First-principles data

* wurtzite GaN co-doped with Be (4.17% of cation sites) and Hf (4.17% of cation sites), zero stress, single Ga44Be2Hf2N48 SQS, homogeneous polarization switching via the nonpolar h-BN-like phase: LDA (remark: not checked against measurements) ΔE_sw (switching barrier) 426.7 meV per formula unit, energy of the switched state referenced to the as-built state, dopants staying on the same sites -1.2 meV per formula unit, c-axis spontaneous polarization, half the polarization change on switching 135.5 μC/cm2
* aqueous cleavage of the Si-B bond of SiF3-BH3⁻ (a cluster model of boron-doped silicon) by HF, 1 M etchant, 3 more waters treated explicitly, associative channel: r2SCAN-D4/SMD//B3LYP-D4 (remark: this method missed its lab check; in ωB97M-V/SMD it lies below a neighboring minimum, so is no barrier from that side) activation free energy ΔG‡ from the isolated reactants to TS1 at 25 °C (H transfer with formation of the Si-F bond) 70.1 kJ mol⁻¹
* gaseous WH2(O)2: ωB97X-D3(BJ) μ 2.79 D
* self-trapped holes (a peroxide at charge +2) in amorphous Ga-Zn oxide (Ga:Zn = 1:2), mean over sites at the top of the valence band: HISS (remark: a learned potential made the glass; not checked against measurements, and a related check on crystals missed) (2+/0) transition level below the conduction band 2.58 eV, (2+/0) transition level above the valence band 1.05 eV